First-principles data

Task: estimate the HSE06 result for Dy2 O1 S2 (space group Pnma) (remark: 4f levels left out).
Answer: calculated minimum vertical gap between the valence and conduction bands 3.13 eV

Q: What does HSE06 give for C21H15NO8 (space group P1)?
A: The calculated minimum vertical gap between the valence and conduction bands is 3.71 eV and the calculated energy gap including spin-orbit interaction is 3.60 eV.

Q: What does HSE06 give for BaZrBr6 (space group C2/m)?
A: The calculated minimum vertical gap between the valence and conduction bands is 3.74 eV and the calculated energy gap including spin-orbit interaction is 3.49 eV.

Q: What does HSE06 give for KMnCmWO6 (space group P21)?
A: The calculated minimum vertical gap between the valence and conduction bands is 3.39 eV and the calculated energy gap including spin-orbit interaction is 3.02 eV.

Task: estimate the HSE06 result for MgMnV5O12 (space group P1).
Answer: calculated minimum vertical gap between the valence and conduction bands 1.86 eV

Q: What does HSE06 give for UOS (space group P213)?
A: The calculated minimum vertical gap between the valence and conduction bands is 2.35 eV.

Q: What does r2SCAN+rVV10 give for the barium strontium manganese selenide BaSrMnSe3 (space group Cmcm)?
A: The calculated minimum vertical gap between the valence and conduction bands is 1.92 eV.

Task: estimate the HSE06 result for the francium lutetium mercury sulfide FrLuHgS3 (space group Cmcm).
Answer: calculated minimum vertical gap between the valence and conduction bands 2.91 eV, calculated energy gap including spin-orbit interaction 2.89 eV and calculated smallest direct gap including spin–orbit coupling (SOC) 2.89 eV

Task: estimate the HSE06 result for the barium iron oxide Ba2Fe6O11 (space group Pnnm).
Answer: calculated minimum vertical gap between the valence and conduction bands 3.19 eV

Q: What does r2SCAN+rVV10 give for Ce2H2IBr3 (space group P3m1)?
A: The calculated minimum vertical gap between the valence and conduction bands is 0.79 eV and the calculated energy gap including spin-orbit interaction is 0.69 eV.

Q: What does HSE06 give for Rb2PaI2Br4 (space group I4/mmm)?
A: The calculated minimum vertical gap between the valence and conduction bands is 3.32 eV.

Task: estimate the HSE06 result for the cesium calcium chloride Cs4CaCl6 (space group R-3c).
Answer: calculated minimum vertical gap between the valence and conduction bands 6.36 eV and calculated energy gap including spin-orbit interaction 6.31 eV

Q: What does r²SCAN give for F6 K1 Li1 Se1 (space group P312)?
A: The calculated minimum vertical gap between the valence and conduction bands is 4.83 eV.

Task: estimate the HSE06 result for C12H11Br2NO4 (space group P-1).
Answer: calculated minimum vertical gap between the valence and conduction bands 4.33 eV and calculated energy gap including spin-orbit interaction 4.25 eV

Task: estimate the HSE06 result for ordered CaHf0.5Zr0.5O3 (space group P21/c).
Answer: calculated minimum vertical gap between the valence and conduction bands 5.86 eV, calculated energy gap including spin-orbit interaction 5.83 eV and calculated smallest direct gap including spin–orbit coupling (SOC) 5.83 eV

Q: What does HSE06 give for the calcium mercury chloride CaHgCl2 (space group R-3m)?
A: The calculated minimum vertical gap between the valence and conduction bands is 3.87 eV, the calculated energy gap including spin-orbit interaction is 3.44 eV and the calculated smallest direct gap including spin–orbit coupling (SOC) is 3.76 eV.